DFT results

MEAM (force field) gives Co3Ni4 (I4/mmm) a shear modulus (VRH average) of 91.03 GPa, an E_Hill of 237.0 GPa, an elastic tensor component C11 of 340.8 GPa, an elastic tensor component C12 of 101.6 GPa, an elastic tensor component C13 of 156.2 GPa and an elastic tensor component C33 of 281.7 GPa.
PET-OMat-S (machine-learned potential) gives V₄Au (Fmmm, #69) a shear modulus (VRH average) of 33.50 GPa, an E_Hill of 94.31 GPa, a Poisson's ratio (Hill) of 0.408, a longitudinal acoustic velocity (polycrystalline average) of 4.822 km s⁻¹, a transverse elastic wave velocity in the polycrystal of 1.903 km s⁻¹ and a Debye temperature ΘD from the average sound velocity of 264.0 K.
MACE-MPA-0 (machine-learned potential) predicts that Ga₄Al₃As₃Sb₄ (R3m, #160) has a shear modulus (VRH average) of 26.79 GPa, an E_Hill of 68.88 GPa, an elastic tensor component C11 of 94.79 GPa, an elastic tensor component C12 of 34.88 GPa, an elastic tensor component C13 of 29.05 GPa and an elastic tensor component C33 of 106.7 GPa.
SevenNet-0 (machine-learned potential) gives Fe6CoPt2Ru (P4mm) a shear modulus (VRH average) of 52.21 GPa, an E_Hill of 142.9 GPa, an elastic tensor component C11 of 220.4 GPa, an elastic tensor component C12 of 142.3 GPa, an elastic tensor component C13 of 171.5 GPa and an elastic tensor component C33 of 233.8 GPa.
PET-OMat-S (machine-learned potential) gives Pd6HfGe4 (P-6m2) (on the lattice of Ni6HfGe4) a shear modulus (VRH average) of 75.05 GPa, an E_Hill of 211.2 GPa, an elastic tensor component C11 of 471.3 GPa, an elastic tensor component C12 of 356.0 GPa, an elastic tensor component C13 of 336.7 GPa and an elastic tensor component C33 of 433.0 GPa.
SevenNet-l3i5 (machine-learned potential) gives ZrFeH (Pmma, #51) a shear modulus (VRH average) of 52.29 GPa, an E_Hill of 143.2 GPa, a Poisson's ratio (Hill) of 0.369, a longitudinal acoustic velocity (polycrystalline average) of 5.878 km s⁻¹, a transverse elastic wave velocity in the polycrystal of 2.677 km s⁻¹ and a Debye temperature ΘD from the average sound velocity of 401.1 K.
MACE-MPA-0 (machine-learned potential) gives Hf₅IrGa₂ (I4/mmm, #139) a shear modulus (VRH average) of 33.03 GPa, an E_Hill of 91.55 GPa, an elastic tensor component C11 of 196.4 GPa, an elastic tensor component C12 of 111.7 GPa, an elastic tensor component C13 of 121.5 GPa and an elastic tensor component C33 of 132.4 GPa.
GGA-PBEsol predicts that CdHg₂Zn₂S₅ (R3m, #160) has a shear modulus (VRH average) of 20.74 GPa, an E_Hill of 56.25 GPa, an elastic tensor component C11 of 88.74 GPa, an elastic tensor component C12 of 49.73 GPa and an elastic tensor component C13 of 48.02 GPa.
PET-OMAD-S (machine-learned potential) gives In5AlN3P3 (P3m1) a shear modulus (VRH average) of 36.19 GPa, an E_Hill of 95.77 GPa, an elastic tensor component C11 of 137.8 GPa, an elastic tensor component C12 of 63.89 GPa, an elastic tensor component C13 of 59.75 GPa and an elastic tensor component C33 of 173.1 GPa.
GGA-PBEsol predicts that Fr₃HBr₂ (P3̄m1, #164) (in the unit cell of Fr₃HCl₂) has a shear modulus (VRH average) of 6.13 GPa, an E_Hill of 16.23 GPa, an elastic tensor component C11 of 21.52 GPa, an elastic tensor component C12 of 8.98 GPa and an elastic tensor component C13 of 14.41 GPa.
PET-OMat-S (machine-learned potential) predicts that PtNi₆Au (P4/mmm, #123) has a shear modulus (VRH average) of 77.99 GPa, an E_Hill of 206.9 GPa, an elastic tensor component C11 of 267.2 GPa, an elastic tensor component C12 of 165.5 GPa, an elastic tensor component C13 of 164.6 GPa and an elastic tensor component C33 of 262.6 GPa.
SevenNet-l3i5+D3(BJ) (machine-learned potential) predicts that C₂₄H₁₅F₆O₈BiS₈ (P1̄, #2) has a shear modulus (VRH average) of 4.25 GPa, an E_Hill of 11.53 GPa and a Poisson's ratio (Hill) of 0.357.
PET-OMat-S (machine-learned potential) predicts that Hf₂Fe₃Ni₄ (C2/m, #12) has a shear modulus (VRH average) of 78.79 GPa, an E_Hill of 201.1 GPa, a Poisson's ratio (Hill) of 0.276, a longitudinal acoustic velocity (polycrystalline average) of 4.828 km s⁻¹, a transverse elastic wave velocity in the polycrystal of 2.684 km s⁻¹ and a Debye temperature ΘD from the average sound velocity of 380.4 K.
PET-MAD-S 1.6 (machine-learned potential) predicts that ThSi2-type YSi2 (I41/amd) has a shear modulus (VRH average) of 24.46 GPa, an E_Hill of 66.86 GPa, an elastic tensor component C11 of 120.0 GPa, an elastic tensor component C12 of 66.12 GPa, an elastic tensor component C13 of 74.46 GPa and an elastic tensor component C33 of 90.34 GPa.
GGA-PBEsol gives NaCdI3 (R-3) a shear modulus (VRH average) of 6.23 GPa, an E_Hill of 16.88 GPa, an elastic tensor component C11 of 29.47 GPa, an elastic tensor component C12 of 16.45 GPa and an elastic tensor component C13 of 14.31 GPa.
PET-OMat-S (machine-learned potential) gives SrCa₂Te₃ (P3̄m1, #164) a shear modulus (VRH average) of 21.81 GPa, an E_Hill of 54.19 GPa, an elastic tensor component C11 of 61.94 GPa, an elastic tensor component C12 of 18.70 GPa, an elastic tensor component C13 of 24.02 GPa and an elastic tensor component C33 of 57.99 GPa.
PET-OMat-S (machine-learned potential) gives La2FeHgO6 (R-3) a shear modulus (VRH average) of 14.81 GPa, an E_Hill of 42.34 GPa, an elastic tensor component C11 of 154.2 GPa, an elastic tensor component C12 of 127.1 GPa, an elastic tensor component C13 of 52.47 GPa and an elastic tensor component C33 of 147.2 GPa.
SevenNet-0 (machine-learned potential) predicts that Ga₇P₅Sb₂ (R3m, #160) has a shear modulus (VRH average) of 23.22 GPa, an E_Hill of 61.79 GPa, an elastic tensor component C11 of 93.00 GPa, an elastic tensor component C12 of 44.46 GPa, an elastic tensor component C13 of 41.09 GPa and an elastic tensor component C33 of 107.5 GPa.
HSE gives CaGeTe₂ (P4/mmm, #123) a shear modulus (VRH average) of 28.85 GPa, an E_Hill of 71.44 GPa, an elastic tensor component C11 of 86.65 GPa, an elastic tensor component C12 of 40.78 GPa, an elastic tensor component C13 of 11.20 GPa and an elastic tensor component C33 of 109.3 GPa.
PET-OMAD-S (machine-learned potential) predicts that SnSi₃CGe₃ (P3m1, #156) has a shear modulus (VRH average) of 50.60 GPa, an E_Hill of 126.6 GPa, an elastic tensor component C11 of 154.3 GPa, an elastic tensor component C12 of 53.56 GPa, an elastic tensor component C13 of 39.76 GPa and an elastic tensor component C33 of 189.8 GPa.
SevenNet-l3i5+D3(BJ) (machine-learned potential) gives BaAg₂GeSSe₃ (P1, #1) a shear modulus (VRH average) of 11.91 GPa, an E_Hill of 32.32 GPa, a Poisson's ratio (Hill) of 0.357, a longitudinal acoustic velocity (polycrystalline average) of 3.056 km s⁻¹, a transverse elastic wave velocity in the polycrystal of 1.442 km s⁻¹ and a Debye temperature ΘD from the average sound velocity of 164.8 K.
PET-OMat-S (machine-learned potential) gives MgMnCu₄Al₂ (P4/mmm, #123) (remark: not the ground state) a shear modulus (VRH average) of 43.69 GPa, an E_Hill of 115.3 GPa, an elastic tensor component C11 of 198.8 GPa, an elastic tensor component C12 of 21.72 GPa, an elastic tensor component C13 of 98.47 GPa and an elastic tensor component C33 of 126.1 GPa.
PET-OMAD-S (machine-learned potential) gives ZrTi₂N (Cmmm, #65) a shear modulus (VRH average) of 57.87 GPa, an E_Hill of 149.9 GPa, a Poisson's ratio (Hill) of 0.295, a longitudinal acoustic velocity (polycrystalline average) of 5.906 km s⁻¹, a transverse elastic wave velocity in the polycrystal of 3.183 km s⁻¹ and a Debye temperature ΘD from the average sound velocity of 432.8 K.
LDA predicts that TlOCl (Pmmn, #59) has a shear modulus (VRH average) of 18.33 GPa, an E_Hill of 47.36 GPa and a Poisson's ratio (Hill) of 0.292.
SevenNet-l3i5 (machine-learned potential) gives CsCrSb₂S₇ (C2, #5) a shear modulus (VRH average) of 5.47 GPa, an E_Hill of 13.91 GPa, a Poisson's ratio (Hill) of 0.270, a longitudinal acoustic velocity (polycrystalline average) of 2.404 km s⁻¹, a transverse elastic wave velocity in the polycrystal of 1.349 km s⁻¹ and a Debye temperature ΘD from the average sound velocity of 139.7 K.
MACE-MPA-0 (machine-learned potential) predicts that Hf₄TiN₄ (I4/m, #87) has a shear modulus (VRH average) of 124.2 GPa, an E_Hill of 315.6 GPa, an elastic tensor component C11 of 358.9 GPa, an elastic tensor component C12 of 158.7 GPa, an elastic tensor component C13 of 136.6 GPa and an elastic tensor component C33 of 492.3 GPa.
PET-OMAD-S (machine-learned potential) predicts that MgCdZn4Se6 (P3m1) has a shear modulus (VRH average) of 21.06 GPa, an E_Hill of 56.14 GPa, an elastic tensor component C11 of 84.45 GPa, an elastic tensor component C12 of 43.28 GPa, an elastic tensor component C13 of 35.84 GPa and an elastic tensor component C33 of 106.0 GPa.
PET-MAD-S 1.6 (machine-learned potential) gives CsCuF₆ (R3̄, #148) a shear modulus (VRH average) of 3.76 GPa, an E_Hill of 10.19 GPa, an elastic tensor component C11 of 26.69 GPa, an elastic tensor component C12 of 7.08 GPa, an elastic tensor component C13 of 3.39 GPa and an elastic tensor component C33 of 25.34 GPa.
MACE-MPA-0 (machine-learned potential) predicts that Sr2LaTaO6 (C2/m) has a shear modulus (VRH average) of 45.73 GPa, an E_Hill of 121.9 GPa, a Poisson's ratio (Hill) of 0.333, a longitudinal acoustic velocity (polycrystalline average) of 5.376 km s⁻¹, a transverse elastic wave velocity in the polycrystal of 2.693 km s⁻¹ and a Debye temperature ΘD from the average sound velocity of 360.2 K.
GGA-PBEsol gives Ag₃AuO₆ (P1, #1) a shear modulus (VRH average) of 37.04 GPa, an E_Hill of 97.83 GPa, a Poisson's ratio (Hill) of 0.321, a longitudinal acoustic velocity (polycrystalline average) of 4.147 km s⁻¹ and a transverse elastic wave velocity in the polycrystal of 2.131 km s⁻¹.
MACE-MPA-0 (machine-learned potential) predicts that PdCu (Pmmn, #59) has a shear modulus (VRH average) of 48.03 GPa, an E_Hill of 130.1 GPa, a Poisson's ratio (Hill) of 0.354, a longitudinal acoustic velocity (polycrystalline average) of 4.562 km s⁻¹, a transverse elastic wave velocity in the polycrystal of 2.170 km s⁻¹ and a Debye temperature ΘD from the average sound velocity of 302.7 K.
GGA-PBEsol predicts that Ti₃ZrBi₂P₂ (P6̄m2, #187) (P3m1 ordered phase, 23% dissimilar pairs) has a shear modulus (VRH average) of 62.01 GPa, an E_Hill of 157.6 GPa, a maximum phonon frequency at Γ (simulation cell) of 411.0 cm⁻¹, a Poisson's ratio (Hill) of 0.270, a longitudinal acoustic velocity (polycrystalline average) of 5.026 km s⁻¹ and a transverse elastic wave velocity in the polycrystal of 2.819 km s⁻¹.